We ran LAK ΔSCF on r²SCAN geometries on a Ga atom (neighbours O at 1.79, 1.83 and 1.89 Å; H at 1.58 Å; nearest metal Zn at 2.90 Å; 1.58 Å from the defect) at interstitial H (charge -1; as H on metal; nearest metals Ga at 1.6 Å, Zn at 2.0 Å, Ga at 2.7 Å, Ga at 2.8 Å and Zn at 3.0 Å) in amorphous InGaZnO4 generated with a cooling rate of 3 K/ps (remark: not checked against measurements; a learned potential made the glass; usually not the lowest form at this charge; without the cell's charged background, about 0.2 eV higher per unit of positive charge) and found that its core-level Ga 2p binding-energy shift (relative to its element's mean in the defect-free film) is -0.22 eV.